Simulation summary

1. strontium titanium oxide (SrTiO3) in No. 194, +1.2% biaxial strain parallel to (0001): DFT (PBEsol) hole mass (harmonic mean over directions) 1.472 m_e, energy relative to the unstrained cell 3.272 meV/atom, mean in-plane stress, positive in tension 3.587 GPa
2. AlInSc3N5 in No. 160: r²SCAN+rVV10 hole mass (harmonic mean over directions) 0.626 m_e
3. Ga5P3As2 in No. 160: DFT (PBE) hole mass (harmonic mean over directions) 0.168 m_e
4. W4SeS7 in No. 8, -2.4% biaxial strain parallel to (100): GFN1-xTB (tight binding) hole mass (harmonic mean over directions) 1.191 m_e
5. InScN2 in No. 123, -0.5% strain applied along the [110] axis: DFT-LDA (remark: doubtful) hole mass (harmonic mean over directions) 0.494 m_e
6. SnPbRb2I6 in No. 123: DFT (PBE) hole mass (harmonic mean over directions) 0.092 m_e
7. rhombohedral perovskite AlBiO3: DFT (PBE) hole mass (harmonic mean over directions) 1.792 m_e
8. Cd3ZnPbSeTe4 in C222: r2SCAN meta-GGA (remark: doubtful) hole mass (harmonic mean over directions) 0.537 m_e
9. YLaBr3Cl3 in No. 174, +2.25% biaxial strain parallel to (0001): DFT (PBE) (remark: doubtful) hole mass (harmonic mean over directions) 1.065 m_e
10. Mo2SSe3 in No. 156, +3% shear deformation between [1-100] and [11-20]: DFT-LDA hole mass (harmonic mean over directions) 0.879 m_e, energy relative to the unstrained cell 4.153 meV/atom, shear stress 2.341 GPa
11. Ga3ScO6 in No. 146: DFT (PBE) (remark: doubtful) hole mass (harmonic mean over directions) 2.353 m_e
12. CoRh2O4 in Fd-3m, +2% biaxial strain in the (001) plane, other dimensions held: DFT (PBEsol) (remark: doubtful: the gap is so narrow that the bands may be inverted) hole mass (harmonic mean over directions) 1.240 m_e
13. Zn3CdS2Se2 in No. 156: DFT-LDA hole mass (harmonic mean over directions) 0.261 m_e
14. ZnNaHCl2 in No. 47, under 15 GPa pressure: DFT-LDA hole mass (harmonic mean over directions) 0.957 m_e
15. ScSb3Se3Te3 in No. 160: rev-vdW-DF2 hole mass (harmonic mean over directions) 0.102 m_e
16. AlGaIn2S6 in No. 187, under 0.5 GPa pressure: DFT (PBEsol) hole mass (harmonic mean over directions) 0.804 m_e
17. Sr3Ti2SnO9 in P-3m1: mBJ hole mass (harmonic mean over directions) 1.371 m_e
18. NaSb in No. 14, -0.8% biaxial strain parallel to (100): r²SCAN+rVV10 hole mass (harmonic mean over directions) 0.730 m_e
19. Sn3PbO4 in No. 8, under 0.5 GPa pressure: DFT-LDA hole mass (harmonic mean over directions) 0.899 m_e
20. Al2PAs in No. 156: r2SCAN meta-GGA hole mass (harmonic mean over directions) 0.355 m_e
21. CdCsClI2 in No. 47, +1% biaxial strain parallel to (010): DFT-LDA hole mass (harmonic mean over directions) 0.621 m_e
22. Sn2CaSrO6 in No. 123: DFT (PBEsol) (remark: doubtful) hole mass (harmonic mean over directions) 0.983 m_e
23. GaAlAs2 in Cm, -1.6% uniaxial strain along [100]: DFT (PBEsol) hole mass (harmonic mean over directions) 0.160 m_e, energy relative to the unstrained cell 2.269 meV/atom, uniaxial stress, positive in tension -1.961 GPa
24. LaYAl2O6 in P4/mmm, +2.25% shear strain between [110] and [001]: DFT (PBEsol) hole mass (harmonic mean over directions) 0.838 m_e